Computed values

At the HSE06-D3(BJ)//r2SCAN+rVV10 level, the reaction N-H* + GeH4 → N-GeH3* + H2 (first ligand exchange) on β-Si3N4(0001) surface with 6.0 NH2/nm² and 6.0 NH/nm² (1.50 nm² surface cell) (remark: r2SCAN+rVV10 missed its lab check on barriers) shows a ΔE‡ relative to the adsorbed reactants of 1.87 eV, a ΔE‡ relative to separated reactants of 1.58 eV, an Ea,rev (from adsorbed products) of 1.70 eV and an effective activation barrier E_eff (maximum height of any state above any preceding state, desorption included) of 1.87 eV.